Computed values

Crystal  System  Method  Remark  Result
the gas-phase reaction SiMe3(NC4H8) + H2O → SiMe3(OH) + pyrrolidine  NC4H8: pyrrolidino  PBE0-D3(BJ)  not checked against measurements  298 K reaction enthalpy -34.9 kJ/mol; ΔS of reaction at T = 298 K and p = 1 bar 27 J/(mol K)
gas-phase reaction Ru(dmpd)2 → Ru(CH3C(CH2)CHC(CH2)CH2) + Hdmpd  Hdmpd: 2,4-dimethyl-1,3-pentadiene, dmpd: 2,4-dimethylpentadienyl  PBE0-D3(BJ)  not checked against measurements  ΔHr(T = 298 K) 395.9 kJ/mol; molar reaction entropy at 298 K, 1 bar 245 J/(mol K)
gas-phase reaction SiI3OC(CH3)(CHC(CH3)(O)) → CH3CCC(CH3)O + SiI3OH  -  r2SCAN+rVV10//PBE0-D3(BJ)  not checked against measurements  ΔHr(T = 298 K) 168.2 kJ/mol
gas-phase reaction Al(C2H5)2Br → Al(C2H5)2 + Br  -  rev-vdW-DF2//PBE0-D3(BJ)  not checked against measurements  ΔHr(T = 298 K) 425.9 kJ/mol
the gas-phase reaction Sc(NHMe)3 → ScH(NHMe)2 + HN=CH2  -  CCSD(T)//PBE0-D3(BJ)  not checked against measurements  298 K reaction enthalpy 210.2 kJ/mol
gas-phase reaction MoOCl4 + H2O → MoOCl3(OH) + HCl  -  ωB97M-V//PBE0-D3(BJ)  not checked against measurements  298 K reaction enthalpy 1.3 kJ/mol; reaction Gibbs energy, ΔrG, at T = 298 K and p = 1 bar -1 kJ/mol; reaction Gibbs energy, ΔrG, at T = 500 K and p = 1 bar -3 kJ/mol; reaction Gibbs energy, ΔrG, at T = 700 K and p = 1 bar -4 kJ/mol
gas-phase ligand-exchange reaction SiCl(CH3)3 + AlH3 → SiHCl(CH3)2 + AlH2(CH3)  -  PW6B95-D3(BJ)//ωB97X-D3(BJ)  not checked against measurements  ΔHr(T = 298 K) 6.2 kJ/mol
gas-phase ligand-exchange reaction HfF4 + AlH(CH3)2 → HfHF3 + Al(CH3)2F  -  ωB97M-V//ωB97X-D3(BJ)  not checked against measurements  ΔHr(T = 298 K) 16.1 kJ/mol; reaction Gibbs free energy (T = 100 °C, p = 1 bar) 10.9 kJ/mol; reaction Gibbs free energy (T = 200 °C, p = 1 bar) 9.6 kJ/mol; reaction Gibbs free energy (T = 300 °C, p = 1 bar) 8.3 kJ/mol; reaction Gibbs free energy (T = 400 °C, p = 1 bar) 6.9 kJ/mol
the gas-phase reaction Ga(NEtMe)3 + NH3 → Ga(NH2)(NEtMe)2 + HNEtMe  -  PBE0-D3(BJ)  not checked against measurements  298 K reaction enthalpy -5.0 kJ/mol; ΔS of reaction at T = 298 K and p = 1 bar 45 J/(mol K)
the gas-phase reaction Ta(NtBu)H(NMe2)2 → Ta(NtBu)(NMe2) + HNMe2  -  ωB97M-V//PBE0-D3(BJ)  not checked against measurements  298 K reaction enthalpy 336.2 kJ/mol; reaction Gibbs energy, ΔrG, at T = 298 K and p = 1 bar 286 kJ/mol; reaction Gibbs energy, ΔrG, at T = 500 K and p = 1 bar 250 kJ/mol; reaction Gibbs energy, ΔrG, at T = 700 K and p = 1 bar 216 kJ/mol
gas-phase reaction AlF2I → AlF2 + I  -  ωB97M(2)//PBE0-D3(BJ)  not checked against measurements  ΔHr(T = 298 K) 331.8 kJ/mol
the gas-phase reaction LaBr3 + H2O → LaBr2(OH) + HBr  -  CCSD(T)//PBE0-D3(BJ)  not checked against measurements  298 K reaction enthalpy 44.7 kJ/mol
gas-phase reaction VH4 + NH3 → VH3(NH2) + H2  -  ωB97M-V//PBE0-D3(BJ)  not checked against measurements  298 K reaction enthalpy -127.4 kJ/mol; reaction Gibbs energy, ΔrG, at T = 298 K and p = 1 bar -123 kJ/mol; reaction Gibbs energy, ΔrG, at T = 500 K and p = 1 bar -121 kJ/mol; reaction Gibbs energy, ΔrG, at T = 700 K and p = 1 bar -121 kJ/mol
gas-phase reaction Ru(cyclo[CHCHCHCHN])(EtCp) + Si(OH)4 → Ru(cyclo[CHCHCHCHN])(OSi(OH)3) + EtCpH  second reactant: a molecular model of a silanol, in a model with no Si-H; surface modeled: silica; EtCpH: 1-ethylcyclopentadiene  r2SCAN-D4//ωB97X-D3(BJ)  not checked against measurements; the new group bends back onto the metal, which a surface may not allow  ΔHr(T = 298 K) 222.2 kJ/mol
gas-phase reaction GeH4 + H2S → GeH3(SH) + H2  -  ωB97M(2)//PBE0-D3(BJ)  not checked against measurements  298 K reaction enthalpy -22.7 kJ/mol
gas-phase reaction InMe2(iBu) → InHMe2 + Me2C=CH2  -  ωB97M-V//PBE0-D3(BJ)  not checked against measurements  298 K reaction enthalpy 83.7 kJ/mol; reaction Gibbs energy, ΔrG, at T = 298 K and p = 1 bar 36 kJ/mol; reaction Gibbs energy, ΔrG, at T = 500 K and p = 1 bar 0.0 kJ/mol; reaction Gibbs energy, ΔrG, at T = 700 K and p = 1 bar -35 kJ/mol
gas-phase oxidative addition Ir(MeCp) + CH4 → IrH(MeCp)(CH3)  -  ωB97M-V//ωB97X-D3(BJ)  this method missed its lab check on transition metals' reaction enthalpies; strong spin-orbit coupling is left out  ΔHr(T = 298 K) -212.7 kJ/mol; reaction Gibbs free energy (T = 100 °C, p = 1 bar) -156.0 kJ/mol; reaction Gibbs free energy (T = 200 °C, p = 1 bar) -140.9 kJ/mol; reaction Gibbs free energy (T = 300 °C, p = 1 bar) -126.0 kJ/mol; reaction Gibbs free energy (T = 400 °C, p = 1 bar) -111.3 kJ/mol
gas-phase ligand-exchange reaction InCl3 + Al(C2H5)3 → In(C2H5)Cl2 + Al(C2H5)2Cl  -  PBE0-D3(BJ)//ωB97X-D3(BJ)  not checked against measurements  ΔHr(T = 298 K) -80.0 kJ/mol
gas-phase reaction BEt3 + HF → BEt2F + C2H6  -  ωB97M-V//PBE0-D3(BJ)  -  298 K reaction enthalpy -147.2 kJ/mol; reaction Gibbs energy, ΔrG, at T = 298 K and p = 1 bar -154 kJ/mol; reaction Gibbs energy, ΔrG, at T = 500 K and p = 1 bar -158 kJ/mol; reaction Gibbs energy, ΔrG, at T = 700 K and p = 1 bar -162 kJ/mol
gas-phase reaction CH3CH(CH3)NCHCHNH → CH3CHCH2 + NHCHCHNH  -  ωB97M(2)//PBE0-D3(BJ)  not checked against measurements  ΔHr(T = 298 K) 97.4 kJ/mol
bimolecular gas-phase abstraction step CH3 + WCl5 → CH3Cl + WCl4  -  ωB97M-V//ωB97X-D3(BJ)  this method missed its lab check on transition metals' reaction enthalpies; strong spin-orbit coupling is left out  ΔHr(T = 298 K) -108.8 kJ/mol; reaction Gibbs free energy (T = 100 °C, p = 1 bar) -113.0 kJ/mol; reaction Gibbs free energy (T = 200 °C, p = 1 bar) -113.2 kJ/mol; reaction Gibbs free energy (T = 300 °C, p = 1 bar) -113.0 kJ/mol; reaction Gibbs free energy (T = 400 °C, p = 1 bar) -112.5 kJ/mol
gas-phase reaction GaEt3 + HF → GaEt2F + C2H6  -  ωB97M-V//PBE0-D3(BJ)  -  298 K reaction enthalpy -128.1 kJ/mol; reaction Gibbs energy, ΔrG, at T = 298 K and p = 1 bar -134 kJ/mol; reaction Gibbs energy, ΔrG, at T = 500 K and p = 1 bar -138 kJ/mol; reaction Gibbs energy, ΔrG, at T = 700 K and p = 1 bar -142 kJ/mol
abstraction SiH3I(g) + H(g) → SiH3(g) + HI(g)  -  r2SCAN-D4//ωB97X-D3(BJ)  -  ΔHr(T = 298 K) 5.2 kJ/mol
gas-phase reaction Si(CH3)3(N(C(CH3)(NCH3))(CH3)) → CH3NC(CH3)NCH2 + SiH(CH3)3  -  PBE0-D3(BJ)  not checked against measurements  ΔHr(T = 298 K) 188.1 kJ/mol; molar reaction entropy at 298 K, 1 bar 180 J/(mol K)
gas-phase reaction MoOF4 + cyclo[CH2SiH2CH2SiH2] → MoO(CH2SiH2CH2SiH2F)F3  second reactant: a molecular model of a carbosilane ring of two Si; surface modeled: a low-k organosilicate  CCSD(T)//ωB97X-D3(BJ)  not checked against measurements  ΔHr(T = 298 K) -126.9 kJ/mol
gas-phase reaction IrCl(PF3)2 + H2 → IrH(PF3)2 + HCl  -  CCSD(T)//PBE0-D3(BJ)  not checked against measurements  298 K reaction enthalpy 120.8 kJ/mol
formation of Rh(SiH3)(CO)4 from RhH(CO)4 and SiH2 via gas-phase insertion  -  PBE0-D3(BJ)//ωB97X-D3(BJ)  the same calculation in ωB97M-V missed its lab check on transition metals' reaction enthalpies  ΔHr(T = 298 K) -286.0 kJ/mol
the gas-phase reaction BiH2(NEt2) → BiH3 + EtN=CHMe  -  PBE0-D3(BJ)  not checked against measurements  298 K reaction enthalpy 46.5 kJ/mol; ΔS of reaction at T = 298 K and p = 1 bar 164 J/(mol K)
metathesis reaction Al(CH3)2Cl(g) + SiH3N(CH3)2(g) → Al(N(CH3)2)(CH3)Cl(g) + SiH3CH3(g)  -  r2SCAN-D4//ωB97X-D3(BJ)  not checked against measurements  ΔHr(T = 298 K) -46.2 kJ/mol
gas-phase reaction MoOF4 + Si(NH2)(OSiH3)3 → Mo(OSi(OSiH3)3)(NH2)F4  second reactant: a molecular model of an amino group on oxide; surface modeled: silicon oxynitride  PW6B95-D3(BJ)//ωB97X-D3(BJ)  not checked against measurements  ΔHr(T = 298 K) -30.2 kJ/mol
gas-phase oxidative addition Ru(chd)(CO)2 + Si2H6 → Ru(SiH3)2(chd)(CO)2  chd: 1,3-cyclohexadiene  r2SCAN-D4//ωB97X-D3(BJ)  the same calculation in ωB97M-V missed its lab check on transition metals' reaction enthalpies; the path may end in a higher isomer of the product  ΔHr(T = 298 K) -141.3 kJ/mol
gas-phase reaction AlH2(vinyl) → AlH + C2H4  -  ωB97M(2)//PBE0-D3(BJ)  not checked against measurements  298 K reaction enthalpy 122.0 kJ/mol